GGA-PBEsol run on Cu at the Σ7 (321)[-111] symmetric tilt grain boundary in fcc Al, one solute atom per 1.19 nm² (remark: the same calculation in r2SCAN missed its lab check) finished: impurity segregation energy from substitutional solution in bulk aluminum, energetically most favourable site (negative if bound) = -0.43 eV